According to transition-state theory on HSE06-D3(BJ)//r2SCAN+rVV10, the reaction N-H* + Ru(dmpd)2 → N-Ru(dmpd)* + Hdmpd (Ru(dmpd)2 = bis(2,4-dimethylpentadienyl)ruthenium) on amorphous Si$_{3}$N$_{4}$, surface groups: 4.3 NH$_{2}$/nm² + 4.3 NH/nm² (lateral cell area 1.16 nm², under 10 Pa of gas) (remark: not checked against measurements; its edge-sharing tetrahedra may be unusually reactive; one patch of a glass that a learned potential made; the slab has a lower form) has a k$_{B}$ T² d ln k$_{des}$/dT for the gaseous product at 250 °C of 1.20 eV and a log10 of the desorption rate constant of the gaseous product in s⁻¹ at 250 °C of 8.7.

According to transition-state theory on optB88-vdW//r2SCAN+rVV10, the reaction O-H* + SiPh(OMe)3 → O-SiPh(OMe)2* + MeOH (SiPh(OMe)3 = trimethoxy(phenyl)silane) on methylated amorphous SiO2 (a model of SiOCH), with 2.8 Si-CH3 and 1.4 OH per nm² (1.45 nm² cell, gas at 10 Pa) (remark: not checked against measurements; one patch of a glass that a learned potential made; the slab may have a lower form) has a k$_{B}$ T² d ln k$_{des}$/dT for the gaseous product at 250 °C of 0.44 eV and a log10 of the desorption rate constant of the gaseous product in s⁻¹ at 250 °C of 11.2.